PBEsol run on (101)-oriented alpha-cristobalite SiO2 with 4.9 Q3 Si-OH surface sites per nm², band of the symmetric Si-C stretch of CH3 bonded to Si (mixed with the symmetric Si-O stretch of O bonded to two Si; one mode per cell) at the reacting site before the step O-SiMe3* + SiH2Cl2 → O-SiH2Cl* + SiMe3Cl (earlier: SiMe3(NMe2) binds at O-H and loses NMe2 as HNMe2), cell area 1.6 nm² (remark: not checked against measurements; less sure, as it couples to atoms that were held) finished: infrared intensity (per cell, field normal to the surface) = 5.6 km/mol